DFT results

Within GGA-PBEsol, Ba₂ZrSnO₆ (barium zirconium tin oxide) [#123] is found to have a lowest optical phonon at the zone centre (negative if imaginary) of 87.06 cm⁻¹. Within MS2, HfSSe [#156] (+0.5% biaxial strain in the (0001) plane) is found to have a theoretical band gap of 0.81 eV.